DFT results

r²SCAN with semicore states run on a-InGaZnO4, O atom (bonded to 1 In, 1 Ga and 2 Zn at 1.86 to 2.20 Å), defect-free, quenched sample 6 (remark: such values missed their lab check; a learned potential made the glass) finished: C_Q (e²qQ/h) of ¹⁷O = -2.87 MHz